- [Ca(OH)₂(H₂O)₆] in water, distorted dodecahedral, singlet: ωB97M-V/SMD//B3LYP-D4 with no outer waters Wiberg bond order of the Ca–hydroxide bond 0.06, lowest Wiberg index between calcium and an aqua ligand 0.04, Ca–H₂O Wiberg bond order (highest value) 0.06